CoAg3C6N6 [P-31m], N_C^{0} defect, 32-atom supercell, referenced to the pure elements by DFT (r2SCAN) -> formation energy E_f 0.56 eV
Rh-Cu-Al compound RhCu2Al3 [P-3m1], (11-20)-oriented surface, film thickness 8.4 Å by PET-OMat-S (machine-learned potential) -> specific surface energy 1.23 J/m²
In6TeS2Se3 [Cm] by rVV10 -> enthalpy of formation -0.48 eV/atom
KV2Br2Cl4 [C2] by SevenNet-0 (machine-learned potential) -> G_H 4.98 GPa, Young's modulus (Voigt–Reuss–Hill average) 13.48 GPa, maximum phonon frequency at Γ (simulation cell) 265.8 cm-1, enthalpy of mixing ΔH_mix from the P-31m end members KV2Cl6 and KV2Br6 -1.512 meV atom⁻¹, ν_H 0.353, isotropic aggregate V_P 2.797 km s⁻¹
Pt5Se7Te3 [Cm], neutral Se interstitial, 45-atom cell by HSE06+D3(BJ) -> density of states within about 0.4 eV of the Fermi energy 0.209 states/eV per atom
HfCuSi2, (100) film, about 7 Å thick by hybrid DFT (HSE06) -> theoretical band gap 0.00 eV
Y-Zr-Mo compound YZrMo4 [F-43m], Y_Zr^{0} defect, supercell of 24 atoms by DFT-LDA -> density of states within about 0.4 eV of the Fermi energy 0.945 states/eV per atom
TaWMo2 [P4/mmm], (110) surface, 4.5 Å film by EAM (force field) -> specific surface energy 2.25 J/m²
Ca-Mg-In compound CaMgIn [Pnma] by DFT (r2SCAN) -> cell parameter a 7.778 angstrom, b-axis lattice constant 4.851 angstrom, unit-cell edge length c 8.753 angstrom, ρ 3.604 g/cm3, average nearest-neighbour interatomic distance 3.068 angstrom, minimum interatomic distance 2.917 angstrom
Pt2Cu, (0001) film, about 13 Å thick, with Pd for the outermost Pt by HSE12s -> density of states within about 0.2 eV of the Fermi energy 0.558 states/eV per atom
platinum palladium nickel silicide (PtPd2Ni5Si4) [Pm], As_Si defect (next to 5 Ni, 2 Pd and 2 Pt), on 1 of 8 sublattice sites by vdW-DF-cx (remark: doubtful: it includes the strain energy of another functional's geometry) -> ΔE_sub 1.27 eV
vanadium selenide (V5Se4) [I4/m] by PBEsol+DMFT -> largest screened d-shell local moment in the paramagnetic phase 0.304 Bohr magnetons, largest equal-time local magnetic moment of any d shell 1.901 Bohr magnetons
strontium cobalt ruthenium germanide (SrCoRuGe2) [I-4m2], V_Co^{0} defect, 25-atom supercell, referenced to the pure elements by hybrid DFT (HSE06) (remark: doubtful: it includes the strain energy of another functional's geometry) -> formation energy E_f 1.06 eV
barium gold germanide (BaAuGe2) [Cmcm], (001)-oriented surface, film thickness 11.2 Å by PET-MAD-S 1.6 (machine-learned potential) -> specific surface energy 0.71 J/m²
sodium iridium sulfide (NaIrS2) [P-3m1], (10-10)-oriented surface, film thickness 12.6 Å by DFT (r2SCAN) -> EA 4.15 eV
ScNiAl2 [Cmcm], (001) surface, 13.3 Å film by GAM (remark: doubtful: it includes the strain energy of another functional's geometry) -> specific surface energy 2.54 J/m²
Np-Pt compound NpPt [Cmcm], (010)-oriented surface, film thickness 5.1 Å by DFT-LDA -> E_vac − E_F 3.38 eV
zirconium tin selenide (ZrSnSe4), Hf_Zr defect in a sheet, on 1 of 4 sublattice sites by DFT (r2SCAN) -> cell parameter a 6.612 angstrom, b-axis lattice constant 7.715 angstrom, thickness t measured between outermost atomic centres 3.176 angstrom, average bond length at the dopant site (6 nearest neighbors) 2.685 angstrom, change in the in-plane area per atom -0.313 %
Mg-La-Co compound Mg3La4Co2 [P2/m], (110)-oriented surface, film thickness 9.9 Å by hybrid DFT (HSE06) -> E_vac − E_F 2.79 eV
Mg-Ti-Cu-In compound MgTiCu4In2 [P4/mmm], Pd_Cu defect, on 1 of 16 sublattice sites by r2SCAN+SOC -> density of states within about 0.4 eV of the Fermi energy 0.339 states/eV per atom
Mn4Co8Al2SnSi [C2/m] by DFT (r2SCAN) -> net magnetization 1.14 μB/atom
CuGeAsS [R3m], Si_Ge defect, on 1 of 13 sublattice sites by r2SCAN+SOC -> density of states within about 0.4 eV of the Fermi energy 0.091 states/eV per atom
cesium copper sulfide (CsCuS) [Cmcm], (100)-oriented surface, film thickness 5.3 Å by DFT (PBEsol) -> ionisation energy 2.10 eV
Cu-Al compound CuAl5 [P4/mmm], Si_Al defect (site 1 of 3), on 1 of 20 sublattice sites by hybrid DFT (HSE06) -> density of states within about 0.4 eV of the Fermi energy 0.305 states/eV per atom